crystal & case & functional & remark & ΔE_seg referenced to the centre of the slab (negative favours segregation) [eV per N] \\
\hline
m-HfO2 (-111) slab in vacuum (P21/c, 6 cation layers) & bare, doped with 2 N for O and 1 O vacancy per 44 Å² cell, dopants in the second cation layer & one-shot HSE06 on r2SCAN+rVV10 orbitals and geometries & the same calculation in r2SCAN+rVV10 missed its lab check & -0.141 \\
m-Hf0.5Zr0.5O2 (-111) slab in vacuum (P21/c, 6 cation layers) & Hf and Zr in alternate planes, bare, doped with 2 N for O and 1 O vacancy per 44 Å² cell, dopants in the outermost cation layer & r2SCAN on r2SCAN+rVV10 geometries & the same calculation in r2SCAN+rVV10 missed its lab check & -0.489 \\
m-ZrO2 (-111) slab in vacuum (P21/c, 6 cation layers) & bare, doped with 2 N for O and 1 O vacancy per 44 Å² cell, dopants in the outermost cation layer & r2SCAN on r2SCAN+rVV10 geometries & the same calculation in r2SCAN+rVV10 missed its lab check & -0.512 \\